Computed values

FeCoPd (Pnma) by PBEsol => mass per unit volume 9.962 g/cm^3, average nearest-neighbor distance ⟨d_NN⟩ 2.494 Å, unit-cell edge length a 4.412 Å, b 4.143 Å, c-axis length 8.069 Å, average of the 12 shortest interatomic distances from the Pd site 2.616 Å
Ba₂ZrNbO₆ (P4/mmm) by r2SCAN => mass per unit volume 6.431 g/cm^3, average nearest-neighbor distance ⟨d_NN⟩ 2.227 Å, unit-cell edge length a 5.873 Å, c-axis length 4.153 Å, average of the 6 shortest interatomic distances from the Zr site 2.105 Å
Zr₃Co₄Ge₄ (Immm) by r2SCAN => mass per unit volume 8.178 g/cm^3, average nearest-neighbor distance ⟨d_NN⟩ 2.482 Å, unit-cell edge length a 3.827 Å, b 6.583 Å, c-axis length 12.89 Å, average of the 10 shortest interatomic distances from the Co site 2.613 Å
Pt5Ni3 (R-3m) by PBEsol => mass per unit volume 17.63 g/cm^3, average nearest-neighbor distance ⟨d_NN⟩ 2.661 Å, unit-cell edge length a 5.385 Å, c-axis length 12.96 Å, average of the 12 shortest interatomic distances from the Ni site 2.676 Å
CdAl₄Sb₄Se (R3m) by HSE06 => mass per unit volume 4.460 g/cm^3, average nearest-neighbor distance ⟨d_NN⟩ 2.622 Å, unit-cell edge length a 4.360 Å, c-axis length 53.35 Å, mean distance between the Se site and its first-shell neighbors 2.412 Å
Ca₃Hf₂Te₇ (I4/mmm) by r2SCAN => mass per unit volume 5.563 g/cm^3, average nearest-neighbor distance ⟨d_NN⟩ 2.914 Å, unit-cell edge length a 5.566 Å, c-axis length 26.41 Å, average of the 2 shortest interatomic distances from the Te site 2.869 Å
In6AlN3As4 (R3m) by r2SCAN => mass per unit volume 7.139 g/cm^3, average nearest-neighbor distance ⟨d_NN⟩ 2.547 Å, unit-cell edge length a 3.575 Å, c-axis length 66.67 Å, average of the 6 shortest interatomic distances from the N site 2.405 Å
BaScSiF (P4/nmm) by r2SCAN => mass per unit volume 3.785 g/cm^3, average nearest-neighbor distance ⟨d_NN⟩ 2.697 Å, unit-cell edge length a 4.648 Å, c-axis length 9.317 Å, average of the 4 shortest interatomic distances from the Sc site 2.711 Å
Cs₂CdPH (P2₁/m) by r2SCAN => mass per unit volume 4.092 g/cm^3, average nearest-neighbor distance ⟨d_NN⟩ 2.540 Å, unit-cell edge length a 7.744 Å, b 4.398 Å, c-axis length 10.39 Å, lattice angle β of the conventional cell 109.9 deg
ordered TaAs₀.₅P₀.₅ (Imm2), Imm2 site ordering, fraction of unlike pairs = 33% by r2SCAN => mass per unit volume 11.71 g/cm^3, average nearest-neighbor distance ⟨d_NN⟩ 2.556 Å, unit-cell edge length a 3.374 Å, b 3.387 Å, c-axis length 34.81 Å
BeGePSb (Cc) by r2SCAN => mass per unit volume 4.621 g/cm^3, average nearest-neighbor distance ⟨d_NN⟩ 2.287 Å, unit-cell edge length a 7.826 Å, b 7.826 Å, c-axis length 6.743 Å, lattice angle β of the conventional cell 125.3 deg
LiAg₃C₄N₄S₄ (P1) by PBEsol => mass per unit volume 3.374 g/cm^3, average nearest-neighbor distance ⟨d_NN⟩ 1.518 Å, unit-cell edge length a 6.104 Å, b 6.160 Å, c-axis length 7.743 Å, mean distance between the Li site and its first-shell neighbors 1.950 Å
SrCaSi₄O₁₀ (P1) by r2SCAN => mass per unit volume 4.004 g/cm^3, average nearest-neighbor distance ⟨d_NN⟩ 1.745 Å, unit-cell edge length a 5.334 Å, b 5.340 Å, c-axis length 6.584 Å, mean distance between the Si site and its first-shell neighbors 1.742 Å
HgRhSi₂ (P4/nmm) by r2SCAN => mass per unit volume 9.083 g/cm^3, average nearest-neighbor distance ⟨d_NN⟩ 2.525 Å, unit-cell edge length a 3.677 Å, c-axis length 9.728 Å, average of the 13 shortest interatomic distances from the Hg site 3.038 Å
Ga2Al4AsP5 (P3m1) by r2SCAN => mass per unit volume 3.176 g/cm^3, average nearest-neighbor distance ⟨d_NN⟩ 2.371 Å, unit-cell edge length a 3.889 Å, c-axis length 19.05 Å, average of the 4 shortest interatomic distances from the P site 2.373 Å
Na3NiO2 (P42/mnm) by r2SCAN => mass per unit volume 2.931 g/cm^3, average nearest-neighbor distance ⟨d_NN⟩ 2.051 Å, unit-cell edge length a 5.492 Å, c-axis length 5.998 Å, mean distance between the Na site and its first-shell neighbors 2.395 Å
TaSn4S10 (P-3m1) by rev-vdW-DF2 => mass per unit volume 4.864 g/cm^3, average nearest-neighbor distance ⟨d_NN⟩ 2.566 Å, unit-cell edge length a 3.620 Å, c-axis length 29.38 Å, average of the 6 shortest interatomic distances from the Ta site 2.527 Å
SnSSe (C2/m) by r2SCAN+D3(BJ) => mass per unit volume 5.159 g/cm^3, average nearest-neighbor distance ⟨d_NN⟩ 2.614 Å, unit-cell edge length a 13.77 Å, b 3.746 Å, c-axis length 6.472 Å, lattice angle β of the conventional cell 117.6 deg
Sc₆PBi₅ (C2/m) by r2SCAN => mass per unit volume 7.252 g/cm^3, average nearest-neighbor distance ⟨d_NN⟩ 2.841 Å, unit-cell edge length a 7.243 Å, b 12.51 Å, c-axis length 7.217 Å, lattice angle β of the conventional cell 109.6 deg
AlFeO₃ (R3̄c) by r2SCAN => mass per unit volume 4.273 g/cm^3, average nearest-neighbor distance ⟨d_NN⟩ 1.792 Å, unit-cell edge length a 5.067 Å, c-axis length 13.72 Å, average of the 3 shortest interatomic distances from the Al site 1.734 Å
CoNi₃ (I4/mmm) by r2SCAN => mass per unit volume 9.220 g/cm^3, average nearest-neighbor distance ⟨d_NN⟩ 2.450 Å, unit-cell edge length a 3.465 Å, c-axis length 14.11 Å, average of the 12 shortest interatomic distances from the Co site 2.465 Å
Rb₄OsO₄ (C2/m) by r2SCAN => mass per unit volume 5.104 g/cm^3, average nearest-neighbor distance ⟨d_NN⟩ 2.312 Å, unit-cell edge length a 9.744 Å, b 6.499 Å, c-axis length 6.401 Å, lattice angle β of the conventional cell 106.9 deg
RaSr2Hg6As6 (P-31m) by r2SCAN => mass per unit volume 8.287 g/cm^3, average nearest-neighbor distance ⟨d_NN⟩ 2.806 Å, unit-cell edge length a 7.896 Å, c-axis length 7.624 Å, average of the 4 shortest interatomic distances from the Hg site 2.787 Å
ZrTiFe2Ir2In2 (P-4m2) by r2SCAN => mass per unit volume 11.56 g/cm^3, average nearest-neighbor distance ⟨d_NN⟩ 2.704 Å, unit-cell edge length a 4.440 Å, c-axis length 6.300 Å, average of the 8 shortest interatomic distances from the In site 2.723 Å